First-principles data

r²SCAN, of the electrons alone, at long wavelengths predicts that TlICl (space group I4/mmm) has a birefringence of 0.751 and an index of refraction (n) of 2.245.
r²SCAN, of the electrons alone, at long wavelengths gives Cs₃ScGe₃Cl₁₂ (space group R3m, No. 160) a birefringence of 0.041 and an index of refraction (n) of 1.863.